crystal  symmetry  case  theory  result
trigonal NbZrCN  P3m1, trigonal  hafnium substitutional on zirconium (site 3 of 3), 16.7% Hf  PBEsol+DMFT  largest persistent d-electron local moment in the paramagnet 0.078 Bohr magnetons; largest unscreened (instantaneous) d-shell local moment 1.621 Bohr magnetons
Ta4VNi  Amm2  -  PBEsol+DMFT  largest persistent d-electron local moment in the paramagnet 0.366 Bohr magnetons; largest unscreened (instantaneous) d-shell local moment 1.853 Bohr magnetons; quasiparticle mass enhancement factor m*/mb 1.159
tetragonal FeBaP (1 0 0)  P4/nmm, tetragonal  9.5 Å film  PBEsol+DMFT  largest persistent d-electron local moment in the paramagnet 0.809 Bohr magnetons; largest unscreened (instantaneous) d-shell local moment 1.806 Bohr magnetons; quasiparticle mass enhancement factor m*/mb 1.563
Ru4FeIr4  I4/mmm  (101) surface, 6.8 Å film  PBEsol+DMFT  largest persistent d-electron local moment in the paramagnet 1.902 Bohr magnetons; largest unscreened (instantaneous) d-shell local moment 2.461 Bohr magnetons; quasiparticle mass enhancement factor m*/mb 1.904
tetragonal Cu5Ni4  I4/mmm, tetragonal  iron substitutional on nickel, 1 in 12  PBEsol+DMFT  largest persistent d-electron local moment in the paramagnet 2.453 Bohr magnetons; largest unscreened (instantaneous) d-shell local moment 2.658 Bohr magnetons
Ni3AgAl2  P4/mmm  -  PBEsol+DMFT  largest persistent d-electron local moment in the paramagnet 0.070 Bohr magnetons; largest unscreened (instantaneous) d-shell local moment 0.947 Bohr magnetons; quasiparticle mass enhancement factor m*/mb 1.265
rhombohedral Ga2CoFe4 (0001)  R-3m, rhombohedral  5.8 Å film  PBEsol+DMFT  largest persistent d-electron local moment in the paramagnet 2.431 Bohr magnetons; largest unscreened (instantaneous) d-shell local moment 2.647 Bohr magnetons
Sn2NiF6  P-3  -  PBEsol+DMFT  largest persistent d-electron local moment in the paramagnet 1.931 Bohr magnetons; largest unscreened (instantaneous) d-shell local moment 1.949 Bohr magnetons
monoclinic MnLi2Br5  Cm, monoclinic  -  PBEsol+DMFT  largest persistent d-electron local moment in the paramagnet 4.185 Bohr magnetons; largest unscreened (instantaneous) d-shell local moment 4.272 Bohr magnetons
CoNiCu2  P-6m2  Zn substituting for Co, 25% Zn  PBEsol+DMFT  largest persistent d-electron local moment in the paramagnet 1.095 Bohr magnetons; largest unscreened (instantaneous) d-shell local moment 1.685 Bohr magnetons
L12 Fe3Ge  -  -  PBEsol+DMFT  largest persistent d-electron local moment in the paramagnet 1.505 Bohr magnetons; largest unscreened (instantaneous) d-shell local moment 2.179 Bohr magnetons
hexagonal Co4LaB  P6/mmm, hexagonal  calcium substitutional on lanthanum (20-fold site), 1 in 6  PBEsol+DMFT  largest persistent d-electron local moment in the paramagnet 1.263 Bohr magnetons; largest unscreened (instantaneous) d-shell local moment 1.738 Bohr magnetons
Ti2Sn  P63/mmc  Lu substituting for Ti (11-fold site), 25% Lu  PBEsol+DMFT  largest persistent d-electron local moment in the paramagnet 0.452 Bohr magnetons; largest unscreened (instantaneous) d-shell local moment 1.705 Bohr magnetons
cubic MnCo4AgSe8  F-43m, cubic  -  PBEsol+DMFT  largest persistent d-electron local moment in the paramagnet 4.045 Bohr magnetons; largest unscreened (instantaneous) d-shell local moment 4.144 Bohr magnetons
Co4Fe3  -  thin film exposing the (001) face, about 10 Å thick ({100} on the underlying cubic axes), with Mn for the outermost Co  PBEsol+DMFT  largest persistent d-electron local moment in the paramagnet 3.831 Bohr magnetons; largest unscreened (instantaneous) d-shell local moment 3.933 Bohr magnetons
BaNiGa2  R-3m  -  PBEsol+DMFT  largest persistent d-electron local moment in the paramagnet 0.056 Bohr magnetons; largest unscreened (instantaneous) d-shell local moment 0.968 Bohr magnetons; quasiparticle mass enhancement factor m*/mb 1.084
rhombohedral Ga2ZnRuSc4 (10-10)  R-3m, rhombohedral  5.3 Å film  PBEsol+DMFT  largest persistent d-electron local moment in the paramagnet 0.098 Bohr magnetons; largest unscreened (instantaneous) d-shell local moment 1.500 Bohr magnetons; quasiparticle mass enhancement factor m*/mb 1.020
CaFeC  -  (100) film, about 12 Å thick (on the ordered crystal's own axes), with Sr for the outermost Ca  PBEsol+DMFT  largest persistent d-electron local moment in the paramagnet 0.256 Bohr magnetons; largest unscreened (instantaneous) d-shell local moment 1.754 Bohr magnetons; quasiparticle mass enhancement factor m*/mb 1.186
rhombohedral Ga2Co4MnV  R-3m, rhombohedral  neutral cobalt antisite on the vanadium site, 32-atom cell  PBEsol+DMFT  largest persistent d-electron local moment in the paramagnet 3.435 Bohr magnetons; largest unscreened (instantaneous) d-shell local moment 3.616 Bohr magnetons
tetragonal ZnNbTi2  I4/mmm, tetragonal  -  PBEsol+DMFT  largest persistent d-electron local moment in the paramagnet 0.218 Bohr magnetons; largest unscreened (instantaneous) d-shell local moment 1.774 Bohr magnetons
Rb3CrO8  I-42m  Mo substituting for Cr, 1 in 4  PBEsol+DMFT  largest persistent d-electron local moment in the paramagnet 1.114 Bohr magnetons; largest unscreened (instantaneous) d-shell local moment 1.824 Bohr magnetons
corundum-type Ti2O3  R-3c  -  PBEsol+DMFT  largest persistent d-electron local moment in the paramagnet 0.176 Bohr magnetons; largest unscreened (instantaneous) d-shell local moment 1.338 Bohr magnetons; quasiparticle mass enhancement factor m*/mb 1.381
YCrPt6  P4/mmm  -  PBEsol+DMFT  largest persistent d-electron local moment in the paramagnet 3.766 Bohr magnetons; largest unscreened (instantaneous) d-shell local moment 3.958 Bohr magnetons
tetragonal CoRu2Cr  P4/mmm, tetragonal  -  PBEsol+DMFT  largest persistent d-electron local moment in the paramagnet 0.602 Bohr magnetons; largest unscreened (instantaneous) d-shell local moment 2.193 Bohr magnetons